Formula & Space group & Method & Volume [Å3/atom] \\
\hline
rhombohedral GeSi3 & R3m & Tersoff (force field) & 20.6 \\